{"formula": "InGaZnO4 in a low-density amorphous state at 5.53 g/cm³", "case": "Zn atom (bonded to 4 O; 3.43 Å from the defect) at interstitial H (charge +1; as a hydroxyl; nearest metals Ga at 2.5 Å, In at 2.7 Å, In at 2.7 Å, In at 2.8 Å and Zn at 3.1 Å)", "xc": "r²SCAN", "remark": "such values missed their lab check; a learned potential made the glass", "quadrupole coupling C_Q of ⁶⁷Zn [MHz]": 25.0, "field-gradient asymmetry η": 0.20}